Simulation summary

formula & space group & case & functional & remark & result \\
\hline
Ga on Hf's site near the interface of amorphous HfO2 on amorphous InGaZn4O7 & - & 1.2 Å into the amorphous HfO2 from interface 2, at a site bonded to 6 O & HSE06 hybrid DFT & one site in one model; shallow levels aren't counted & stable charge state at the a-InGaZn$_{4}$O$_{7}$ VBM 1 e; charge state of lowest formation energy at the conduction band minimum of amorphous InGaZn$_{4}$O$_{7}$ -1 e \\
hexagonal La2O3 & P-3m1 & Zr on La's site next to a vacancy of O, charge -2, spin 3/2, on the O site with 4 La at a mean 2.39 Å, about C3v symmetry, nucleus: La with 6 O at 2.39 to 2.99 Å, with the most spin, mean of 3 alike & PBEsol on HSE06 geometries & - & integrated spin magnetization in the atom's Voronoi volume 0.406 electrons \\
Ru(Me-amd)2(CO)2 adsorbed on Ru(0001) precovered with 5.0 CH3 per nm² & - & 1.59 nm² cell, Me-amd: N,N'-dimethylacetamidinate & rev-vdW-DF2 & - & total net Bader charge summed over the adsorbate atoms -1.08 e; ΔWF on adsorption -0.42 eV; largest harmonic frequency of the adsorbed species 3047 1/cm \\
clean Ge(001)-(2×1) apart from the reaction site & - & reaction PH* → P* + H* (decomposition of an adsorbed fragment; the group's H moves to a surface Ge atom that is two bonds from its site) bridging the two atoms of one dimer (Ge and Ge), 2.56 nm² cell & r2SCAN+rVV10 & not checked against measurements; other bonds change too; the surface rearranged as it relaxed & E$_{rxn}$ 0.63 eV \\
amorphous indium gallium zinc oxide with an atomic ratio of In:Ga:Zn = 4:1:1 & - & O atom (bonded to 2 In, 1 Ga and 1 Zn; 3.64 Å from the defect) at an O vacancy holding one H (charge +1; as H on metal; the missing O was bonded to 2 In and 1 Ga; nearest metals Ga at 1.7 Å, In at 2.4 Å, In at 2.6 Å, In at 3.3 Å and In at 3.6 Å) & r2SCAN meta-GGA & not checked against measurements; a learned potential made the glass; without the cell's charged background, about 0.2 eV higher per unit of positive charge; with the core hole its sign may differ & O 1s binding energy shift in the initial-state approximation, relative to the O mean in the pristine film 0.26 eV; O 1s binding energy shift in the initial-state approximation, relative to the same atom without the defect 0.09 eV \\
gas-phase dissociative ionization e⁻ + TiH(vinyl)3 → Ti(vinyl)3⁺ + H + 2 e⁻ & - & - & ωB97M-V//ωB97X-D3(BJ) & not checked against measurements & thermochemical threshold E$_{th}$(0 K) 8.59 eV \\
amorphous indium gallium zinc oxide with an atomic ratio of In:Ga:Zn = 3:2:1 & - & O atom (neighbours Ga at 1.82 Å (which has 4 O), In at 2.13 Å (6 O), In at 2.19 Å (6 O); 3.36 Å from the defect) at an O vacancy (charge +2; the missing O was bonded to 1 In and 2 Ga; nearest metals In at 2.3 Å, Ga at 2.3 Å, Ga at 2.4 Å, In at 2.9 Å and In at 3.4 Å), 1 eV broadening, energy scale calibrated to ZnO's measured peak & LAK with a full core hole on r2SCAN geometries & such values missed their lab check; a learned potential made the glass; includes a lasting rearrangement of the glass & O K-edge absorption threshold (taken at a cross-section of 0.25 Mb) 531.85 eV; center of mass of the O K-edge XAS spectrum between 528 and 548 eV 538.10 eV; 1st peak energy in O K-XANES (of 5 peaks) 533.8 eV; photon energy of O K-edge absorption peak 2 of 5 536.4 eV; O K-edge photoabsorption peak location (no. 3 of 5) 538.4 eV; energy position of peak 4 of 5 in the O K-edge X-ray absorption near-edge structure 541.7 eV \\
alpha-Al$_{2}$O$_{3}$ & #167 & Tc on the Al site, charge 0, spin 1, about C1 symmetry, nucleus: Al with 6 O at 1.85 to 1.96 Å, 2.84 Å from the atom with the most spin & r2SCAN on HSE06 geometries & - & ²⁷Al C$_{Q}$ -1.77 MHz; integrated spin magnetization in the atom's Voronoi volume 0.002 electrons \\
hydroxylated (101) face of α-cristobalite SiO$_{2}$ with 4.9 OH nm⁻² present as single silanols & - & band of the Si-O stretch of O bonded to Hf and Si (mixed with the Hf-O stretch of O bonded to Hf and Si; one mode per cell) at the reacting site before the step O-HfCl3* + H → O-HfCl2* + HCl (earlier: HfCl4 binds at O-H and loses Cl as HCl), 1.6 nm² cell & rev-vdW-DF2 & such values missed their lab check in r2SCAN+rVV10 & band position (harmonic approximation) 997 1/cm \\
freestanding (101)-oriented tetragonal ZrO$_{2}$ (P42/nmc) thin film with a thickness of 6 cation layers & - & indexed on a 3.6 × 3.6 × 5.2 Å cell, with 2 H2O taken up on each face, doped with 1 Ge for Zr per 45 Å² cell, dopants in the outermost cation layer & LDA on r2SCAN+rVV10 geometries & the same calculation in r2SCAN+rVV10 missed its lab check & segregation energy per Ge atom from the film center, negative if favored -0.589 eV per Ge \\
atomic O adlayer on Ir(100) & - & 1.19 nm² cell & harmonic free energies on r2SCAN+rVV10//rev-vdW-DF2 & rough, and ignores reactions & equilibrium adsorbate coverage at 200 °C, p(O$_{2}$) = 10 Pa 13.4 per nm²; equilibrium adsorbate coverage at 300 °C, p(O$_{2}$) = 10 Pa 13.4 per nm²; equilibrium adsorbate coverage at 400 °C, p(O$_{2}$) = 10 Pa 13.4 per nm² \\
monoclinic HfO$_{2}$ & - & In–C defect pair (In$_\text{Hf}$–C$_\text{O}$), in its lowest form at each charge & HSE06 hybrid DFT & the supercell may bias an open shell's anisotropy; not checked against measurements & lowest principal elastic dipole moment at charge 0 (positive sign: defect expands the lattice) 2.6 eV; median of the three elastic dipole tensor eigenvalues for the defect with charge 0 (positive when the crystal tends to expand) 7.7 eV; P$_{1}$ in the 0 charge state (elastic dipole principal values ordered P$_{1}$ ≥ P$_{2}$ ≥ P$_{3}$, positive for dilatation of the crystal) 18.4 eV \\